Ba2ZnHfS5 (space group Cmc21, No. 36)
functional: HSE06 with spin–orbit coupling
undoped carriers of each sign (900 K): 8.9e+14 per cm³